At the r2SCAN+D3(BJ) level, BiSb3P4Te4 (space group P1) (remark: doubtful) shows a mean electronic relative permittivity of 13.26 and a long-wavelength refractive index (mean over directions) of 3.642. At the DFT-PBEsol level, O3-NaCoO2 (space group R-3m) (+1% uniaxial strain along [1-100]) (remark: doubtful) shows a mean electronic relative permittivity of 8.258 and a long-wavelength refractive index (mean over directions) of 2.874. At the AK13 level, InGaAl2N4 (space group P3m1) shows a mean electronic relative permittivity of 5.007 and a long-wavelength refractive index (mean over directions) of 2.238. At the DFT-PBEsol level, Li2MoS4 (space group Fd-3m) (remark: doubtful) shows a mean electronic relative permittivity of 7.796 and a long-wavelength refractive index (mean over directions) of 2.792. According to HLE16, CdIn2MgCl6 (space group R3) has a mean electronic relative permittivity of 3.189 and a long-wavelength refractive index (mean over directions) of 1.786. At the DFT-PBEsol level, Sc2S2Te (space group Immm) (remark: doubtful) shows a mean electronic relative permittivity of 10.98 and a long-wavelength refractive index (mean over directions) of 3.314. At the DFT-PBEsol level, RbTe (space group Pbam) (+1.6% axial strain in the [100] direction) (remark: doubtful) shows a mean electronic relative permittivity of 6.666 and a long-wavelength refractive index (mean over directions) of 2.582. At the DFT-PBEsol level, Li3N (space group P6/mmm) (+2.4% biaxial strain in the (0001) plane, other dimensions held) (remark: doubtful) shows a mean electronic relative permittivity of 5.994 and a long-wavelength refractive index (mean over directions) of 2.448. Experimentally, unstrained Li3N (P6/mmm) has a refractive index of 2.12 (at 589 nm). According to DFT-PBEsol, Rb3SbSeTe3 (space group R3m) (remark: doubtful) has a mean electronic relative permittivity of 5.858 and a long-wavelength refractive index (mean over directions) of 2.420. According to DFT-PBEsol, Ag2CdSiS4 (space group I-42m) (remark: doubtful) has a mean electronic relative permittivity of 6.944 and a long-wavelength refractive index (mean over directions) of 2.635. At the DFT-PBEsol level, MgHgBeS3 (space group P3m1) (remark: doubtful) shows a mean electronic relative permittivity of 6.141 and a long-wavelength refractive index (mean over directions) of 2.478. According to r2SCAN+D3(BJ)-ATM, C6H4F4Br2Bi2 (space group P-1) (remark: doubtful) has a mean electronic relative permittivity of 3.679 and a long-wavelength refractive index (mean over directions) of 1.918. At the AK13 level, C6H9N3S2 (space group P21) shows a mean electronic relative permittivity of 2.674 and a long-wavelength refractive index (mean over directions) of 1.635. According to EV93, CFN (space group Imm2) has a mean electronic relative permittivity of 1.867 and a long-wavelength refractive index (mean over directions) of 1.366. At the DFT-PBEsol level, AlGaBP3 (space group Cm) (remark: doubtful) shows a mean electronic relative permittivity of 10.19 and a long-wavelength refractive index (mean over directions) of 3.193. According to DFT-PBEsol, Zn3BeSeTe3 (space group Amm2) (remark: doubtful) has a mean electronic relative permittivity of 8.334 and a long-wavelength refractive index (mean over directions) of 2.887.